NiCu (Cmmm)
functional: r2SCAN meta-GGA
unscreened Drude plasma energy: 5.71 eV
smallest principal value of unscreened ħω_p: 5.36 eV
plasmonic quality factor −ε_1/ε_2 at 633 nm: 0.60
absorptance averaged over the solar spectrum in the opaque limit: 31 %
luminous transmittance T_lum for a 10 nm thin film: 26 %
bandwidth of hyperbolic dispersion: 0.00 eV

NiPdO3 (Imm2)
functional: r2SCAN+U
Ni 3d partial density of states at the Fermi level per eV per Ni atom: 0.017
Pd 4d partial density of states at the Fermi level per eV per Pd atom: 0.088
O 2p partial density of states at the Fermi level per eV per O atom: 0.041

orthorhombic perovskite samarium scandate
functional: r2SCAN meta-GGA
elastic tensor component C44: 88.4 GPa
elastic tensor component C55: 86.4 GPa
elastic tensor component C66: 108 GPa

La2Rh2Sn (C2/c)
functional: r2SCAN meta-GGA
400–700 nm absorption cross section per volume of a sphere in water in the small-particle limit: 13 μm²/μm³
700–1350 nm absorption cross section per volume of a sphere in water in the small-particle limit: 5.1 μm²/μm³

Nb7Mn6 (R-3m)
functional: r2SCAN meta-GGA
d ln μ/d ln V of the magnetic moment μ: 2.01
bulk modulus B: 133 GPa

C17H15NO (P-1)
functional: r2SCAN+rVV10
energy offset between the first and second valence bands: 0.01 eV

Y2CoIn (P4/mmm)
functional: r2SCAN meta-GGA
V/N: 23.2 A^3/atom

MgCuGa5 (P4/mmm)
functional: r2SCAN meta-GGA
Cu–Ga nearest-neighbor distance: 2.53 Å
nearest-neighbour Ga–Ga distance: 2.77 Å
Mg–Ga nearest-neighbor distance: 2.88 Å

C14H14O4 (P21)
functional: r2SCAN+rVV10 shifted to the HSE06 gap
refractive index at 589 nm at 33° to the c axis: 1.63
refractive index for 589 nm light polarised parallel to the b-axis: 1.69
refractive index at 589 nm for light polarized at 36° to a: 1.79

Li4Co3Fe(PO4)4 (Pm)
functional: r2SCAN+U
P–O nearest-neighbor distance: 1.52 Å
Fe–O nearest-neighbor distance: 2.05 Å
Co–O nearest-neighbor distance: 2.06 Å
Li–O nearest-neighbor distance: 2.06 Å

VPt6Sb (P4/mmm)
functional: r2SCAN meta-GGA
Sb 5p electron count per atom (filled states): 3.1
band center ε_5p − E_F of occupied Sb states: -5.88 eV

Cu2CdGeTeSe3 (Cm)
functional: r2SCAN+rVV10
Pugh ratio (K/G): 2.68
v_l: 4.03 km s⁻¹
S-wave velocity V_S: 2.01 km s⁻¹
v_m: 2.26 km s⁻¹
Debye temperature: 233 K
κ_min: 0.54 W m-1 K-1

ZrMnCuSi2 (I-4m2)
functional: r2SCAN meta-GGA
average Zr Bader charge: 1.57 e
average Mn Bader charge: 0.26 e
average Cu Bader charge: -0.30 e
average Si Bader charge: -0.77 e

LiAcAsH (P4/nmm)
functional: r2SCAN meta-GGA
Ac–H nearest-neighbor distance: 2.58 Å
Li–As nearest-neighbor distance: 2.66 Å

LaRh2In (P63/mmc)
functional: r2SCAN meta-GGA
average La Bader charge: 1.46 e
average Rh Bader charge: -0.88 e
average In Bader charge: 0.30 e

Zn3MnO4 (I-42m)
functional: r2SCAN+U shifted to the HSE06 gap
ordinary-ray index of refraction at a wavelength of 589 nm: 2.12
refractive index n in the crystallographic c direction at λ = 589 nm: 2.19

Cu2AgZn8 (C2/m)
functional: r2SCAN meta-GGA
remark: metallic, and in good metals electrons carry most of the heat
Pugh ratio (K/G): 3.01
v_l: 4.36 km s⁻¹
S-wave velocity V_S: 2.09 km s⁻¹
v_m: 2.35 km s⁻¹
Debye temperature: 293 K
κ_min: 0.83 W m-1 K-1

Na4PoS (I41/amd)
functional: r2SCAN+rVV10
V/N: 27.9 A^3/atom

Ba2CoTeO6 (C2/m)
functional: r2SCAN+U shifted to the HSE06 gap
refractive index along the a axis at 589 nm: 2.02
refractive index for 589 nm light polarised parallel to the b-axis: 2.02
refractive index n in the crystallographic c direction at λ = 589 nm: 2.03

CaAgO2 (Pmma)
functional: r2SCAN meta-GGA
Ag 4d partial density of states at the Fermi level per eV per Ag atom: 0.32
Ca 3d partial density of states at the Fermi level per eV per Ca atom: 0.011
O 2p partial density of states at the Fermi level per eV per O atom: 0.24

C8H14O12Sr2 (P21/c)
functional: r2SCAN + SOC
spin-orbit-induced spin splitting in the valence band: 0.00 meV
valence-band linear Rashba/Dresselhaus spin-splitting coefficient: 0.00 eV Å
spin splitting of the conduction band: 0.00 meV
spin-splitting coefficient α for conduction electrons: 0.00 eV Å

Ta8Mn (I4/mmm)
functional: r2SCAN meta-GGA
V/N: 17.5 A^3/atom

CaCo2F6 (P-31m)
functional: r2SCAN+U
mean Bader basin volume V_Bader of Ca: 12.0 Å3
mean Bader basin volume V_Bader of Co: 9.1 Å3
mean Bader basin volume V_Bader of F: 14.6 Å3

RuIrPd (P3m1)
functional: r2SCAN meta-GGA
elastic tensor component C11: 529 GPa
elastic tensor component C12: 193 GPa
elastic tensor component C13: 159 GPa
elastic tensor component C33: 484 GPa
elastic tensor component C44: 83.4 GPa
elastic tensor component C14: 6.2 GPa